Simulation summary

ZnNiSb$_{2}$ (space group P-3m1), constrained to the AuNiSb$_{2}$ lattice | HSE06 | computed band gap 0.00 eV
Mo$_{3}$Ru (space group P4/mmm) | HSE12s+SOC | computed band gap 0.00 eV; vs lab value: Mo3Ru (phase not stated): band gap 0 eV (a metal, no gap)
CaMgAg (space group I4mm) | PET-OMat-S (machine-learned potential) | volume per atom 24.8 A^3/atom
TiWCrC3 (space group P3m1) | HSE06 | polycrystalline shear wave velocity 4.268 km/s | elastic-constant Debye temperature T$_{D}$ 660.4 K